compound & symmetry & case & method & remark & result \\
\hline
Al$_8$Cu$_2$PtRu & C222 & - & TPSS & doubtful: it includes the strain energy of another functional's geometry & heat of formation -0.35 eV atom⁻¹ \\
AsAu$_2$O$_8$P & C2 & - & MACE-MPA-0 (machine-learned potential) & doubtful: it relaxed to a cell whose proportions differ from the given one's by over 8% & B$_0$ 31 GPa \\
Ag$_2$Na$_3$ & P4/mmm & at 1 GPa & DFT-PBEsol & - & a-axis length 3.667 angstrom; c-axis length 16.95 angstrom; density 4.149 g/cc; ⟨d$_{NN}$⟩ 3.045 angstrom; shortest bond length from Ag to its first coordination sphere 2.964 angstrom; longest center-to-vertex distance in the Ag coordination polyhedron 3.087 angstrom \\
S$_3$Se$_3$Sn$_2$Zr & Cm & - & r²SCAN+rVV10 & - & a-axis length 19.57 angstrom; lattice parameter b 3.741 angstrom; c-axis length 6.115 angstrom; density 4.910 g/cc; ⟨d$_{NN}$⟩ 2.604 angstrom; β angle of the conventional unit cell 91.17 degrees \\